| Formula | Case | Theory | Remark | Calculated gap of the thin slab with its surface states (before the step) [eV] | Highest occupied level of the slab (before the step, relative to vacuum) [eV] | Lowest unoccupied level of the slab (before the step, relative to vacuum) [eV] | Calculated gap of the thin slab with its surface states (at the transition state) [eV] | Calculated gap of the thin slab with its surface states (after the step, with any gaseous product gone) [eV] | Highest occupied level of the slab (after the step, with any gaseous product gone, relative to vacuum) [eV] |
|---|---|---|---|---|---|---|---|---|---|
| amorphous SiO<sub>2</sub> with 4.1 × 10¹⁴ OH groups/cm² | reaction (O)2Al(OiPr)* + H2O → (O)2Al(OH)* + iPrOH (co-reactant's ligand exchange; following O-H* + AlMe2(OiPr) → O-AlMe(OiPr)* + CH4 and then O-H* + O-AlMe(OiPr)* → (O)2Al(OiPr)* + CH4; the grafted Al is bonded to two O, one OH and one Si of the surface), periodic cell with a 1.45 nm² cross section | HSE06-D3(BJ)//r2SCAN+rVV10 | one patch of a glass that a learned potential made | 6.74 | -8.02 | -1.27 | 6.72 | 7.36 | -9.15 |